Simulation summary

Calculations on one iridium atom incorporated on the ruthenium sublattice of RuAl at 1.3 Å below the aluminum-terminated (100) face with BEEF-vdW on rescaled rev-vdW-DF2 geometries (remark: the same calculation in rev-vdW-DF2 missed its lab check on pure metals) yield a substitution energy of Ir for Ru relative to bulk Ir and bulk Ru of -0.58 eV.
With BEEF-vdW on rescaled rev-vdW-DF2 geometries, we obtain for B in place of one Cu atom 1.8 Å below the Cu(100) surface (remark: the same calculation in rev-vdW-DF2 missed its lab check on pure metals) an energy change on replacing one copper atom with boron drawn from gaseous BH3 less 3/2 H2, the removed atom going to solid copper of 0.77 eV and a ΔE_seg (this site minus the equivalent site at 5.4 Å depth) of -0.26 eV.
With rev-vdW-DF2, we obtain for the C54-TiSi2(111) slab with one Ta atom substituted at the Ti site 4.7 Å below its Si-terminated surface (crystal axes a, b, c in order of increasing length) (remark: this method missed its lab check on pure metals; the clean surface is partly reconstructed) a substitution energy of Ta for Ti relative to bulk Ta and bulk Ti of 0.32 eV.
With rev-vdW-DF2, we obtain for Ru(10-10) with one top-layer Ru atom replaced by Al (remark: this method missed its lab check on pure metals) a substitution energy of Al for Ru relative to bulk Al and bulk Ru of -1.86 eV and a ΔE_seg (this site minus the equivalent site at 4.6 Å depth) of -1.28 eV.
Calculations on Cl in place of one Si atom in the top plane of the Ru/Si-terminated CsCl-type RuSi(110) surface (Cl does not stay on-site when relaxed) with BEEF-vdW on rescaled rev-vdW-DF2 geometries (remark: the same calculation in rev-vdW-DF2 missed its lab check on pure metals) yield a substitutional formation energy E_f (μ_Cl from gaseous HCl minus 1/2 H2, μ_Si from bulk solid Si) of 0.63 eV and a ΔE_seg (this site minus the equivalent site at 4.2 Å depth) of -4.46 eV.
With rev-vdW-DF2, we obtain for Ag in place of one Ta atom 1.2 Å below the Si-terminated TaSi2(10-12) surface (Ag relaxes off the site) (remark: this method missed its lab check on pure metals) a substitution energy of Ag for Ta relative to bulk Ag and bulk Ta of 1.76 eV and a ΔE_seg (this site minus the equivalent site at 4.2 Å depth) of -1.89 eV.
Calculations on a single W_Si defect 0.5 Å beneath the Si-terminated t-WSi2(112) surface with RPBE on rescaled rev-vdW-DF2 geometries (remark: the same calculation in rev-vdW-DF2 missed its lab check on pure metals) yield a substitution energy of W for Si relative to bulk W and bulk Si of 1.98 eV and a ΔE_seg (this site minus the equivalent site at 4.4 Å depth) of -0.28 eV.
With rev-vdW-DF2, we obtain for a single Sc-for-Al substitution 2.5 Å deep in the Al/Sc-terminated Al3Sc(111) slab (remark: this method missed its lab check on pure metals) a substitution energy of Sc for Al relative to bulk Sc and bulk Al of 0.66 eV and a ΔE_seg (this site minus the equivalent site at 4.9 Å depth) of -0.09 eV.
With BEEF-vdW on rescaled rev-vdW-DF2 geometries, we obtain for substitutional Ti at the Mo site 1.1 Å below the Si-terminated (112) surface of tetragonal MoSi2 (remark: the same calculation in rev-vdW-DF2 missed its lab check on pure metals) a substitution energy of Ti for Mo relative to bulk Ti and bulk Mo of 0.02 eV and a ΔE_seg (this site minus the equivalent site at 5.0 Å depth) of -0.43 eV.
With rev-vdW-DF2, we obtain for Mo in place of one Si atom 1.5 Å below the Si-terminated CoSi2(111) surface (remark: this method missed its lab check on pure metals; the thin clean slab is slightly more stable with its upper planes slid) a substitution energy of Mo for Si relative to bulk Mo and bulk Si of 0.78 eV and a ΔE_seg (this site minus the equivalent site at 6.1 Å depth) of 0.26 eV.
Calculations on B substituting for one Al atom at a depth of 1.1 Å in Al-terminated Al3Ti(110) (B does not stay on-site when relaxed) with BEEF-vdW on rescaled rev-vdW-DF2 geometries (remark: the same calculation in rev-vdW-DF2 missed its lab check on pure metals) yield an energy change on replacing one aluminum atom with boron drawn from gaseous BH3 less 3/2 H2, the removed atom going to solid aluminum of 1.17 eV and a ΔE_seg (this site minus the equivalent site at 4.0 Å depth) of 0.56 eV.
With BEEF-vdW on rescaled rev-vdW-DF2 geometries, we obtain for I in place of one Al atom 5.5 Å below the Al-terminated γ-TiAl(110) surface (indices of the four-atom cell) (remark: the same calculation in rev-vdW-DF2 missed its lab check on pure metals) a substitutional formation energy E_f (μ_I from gaseous HI minus 1/2 H2, μ_Al from bulk solid Al) of 2.64 eV.
Calculations on Be_W substitutional defect in amorphous WN (average over sites) with RPBE on r2SCAN geometries (remark: not checked against measurements; a learned potential made the glass) yield a substitution energy relative to bulk Be and bulk W of -0.53 eV.
With rev-vdW-DF2, we obtain for Ta(110) with one top-layer Ta atom replaced by S (S does not stay on-site when relaxed) (remark: this method missed its lab check on pure metals) a substitution energy of S for Ta (S referenced to gas-phase H2S minus H2, Ta to solid Ta) of -2.08 eV and a ΔE_seg (this site minus the equivalent site at 4.6 Å depth) of -2.08 eV.
Calculations on one Mg atom filling a single Si vacancy 3.0 Å beneath the Co/Si-terminated (100) facet of CoSi with RPBE on rescaled rev-vdW-DF2 geometries (remark: the same calculation in rev-vdW-DF2 missed its lab check on pure metals; the clean slab may be magnetic) yield a substitution energy of Mg for Si relative to bulk Mg and bulk Si of 1.39 eV.
With DFT-r2SCAN, we obtain for Na_Ta substitutional defect in amorphous Ta75Si25 (average over sites) (remark: not checked against measurements; a learned potential made the glass) a substitution energy relative to bulk Na and bulk Ta of 3.10 eV.
Calculations on a single aluminum atom substituted into the platinum lattice 2.3 Å beneath the (111) face with rev-vdW-DF2 (remark: this method missed its lab check on pure metals) yield a substitution energy of Al for Pt relative to bulk Al and bulk Pt of -3.00 eV and a ΔE_seg (this site minus the equivalent site at 4.6 Å depth) of -0.15 eV.
Calculations on one molybdenum atom incorporated on the zirconium sublattice of ZrSi2 at 1.1 Å below the silicon-terminated (021) face (axes c < a < b) with RPBE on rescaled rev-vdW-DF2 geometries (remark: the same calculation in rev-vdW-DF2 missed its lab check on pure metals) yield a substitution energy of Mo for Zr relative to bulk Mo and bulk Zr of 1.21 eV and a ΔE_seg (this site minus the equivalent site at 4.6 Å depth) of -0.55 eV.
With RPBE on rescaled rev-vdW-DF2 geometries, we obtain for Rh(100) with one top-layer Rh atom replaced by Mg (remark: the same calculation in rev-vdW-DF2 missed its lab check on pure metals) a substitution energy of Mg for Rh relative to bulk Mg and bulk Rh of -1.39 eV and a ΔE_seg (this site minus the equivalent site at 3.7 Å depth) of -0.73 eV.
With RPBE on rescaled rev-vdW-DF2 geometries, we obtain for germanium replacing one tantalum atom 3.3 Å below the nitrogen-terminated (10-11) face of ε-phase TaN (remark: the same calculation in rev-vdW-DF2 missed its lab check on pure metals) a substitution energy of Ge for Ta relative to bulk Ge and bulk Ta of 3.87 eV.
With RPBE on rescaled rev-vdW-DF2 geometries, we obtain for one germanium atom incorporated on the niobium sublattice of NbSi2 at 3.3 Å below the silicon-terminated (10-12) face (remark: the same calculation in rev-vdW-DF2 missed its lab check on pure metals; metastable, as a structure with a displaced host atom lies lower) a substitution energy of Ge for Nb relative to bulk Ge and bulk Nb of 3.95 eV and a ΔE_seg (this site minus the equivalent site at 4.1 Å depth) of -0.36 eV.
With PBEsol on r2SCAN geometries, we obtain for Rh_Ta substitutional defect in amorphous TaC (average over sites) (remark: not checked against measurements; a learned potential made the glass) a substitution energy relative to bulk Rh and bulk Ta of 1.70 eV.
Calculations on a single scandium atom substituted into the iridium lattice 4.4 Å beneath the (111) face with r2SCAN+rVV10 on rescaled rev-vdW-DF2 geometries (remark: the same calculation in rev-vdW-DF2 missed its lab check on pure metals) yield a substitution energy of Sc for Ir relative to bulk Sc and bulk Ir of -2.24 eV.
With BEEF-vdW on rescaled rev-vdW-DF2 geometries, we obtain for a single phosphorus atom substituted into the molybdenum lattice 2.5 Å beneath the (111) face (remark: the same calculation in rev-vdW-DF2 missed its lab check on pure metals) an energy change on replacing one molybdenum atom with phosphorus drawn from gaseous PH3 less 3/2 H2, the removed atom going to solid molybdenum of 0.18 eV and a ΔE_seg (this site minus the equivalent site at 5.2 Å depth) of -0.03 eV.